Simulation summary

* [As(C₂H₄NO₂)(OH)₃]⁻(aq), seesaw, singlet, ligand bound by 1 amine N; ligand, in any protonation state: glycinate: ωB97M-V/SMD//B3LYP-D4 with no outer waters As–ligand Wiberg bond order (amine N donor) 0.16, smallest Wiberg bond order among the As–OH bonds 0.71, greatest Wiberg bond index from As to a hydroxido ligand 0.81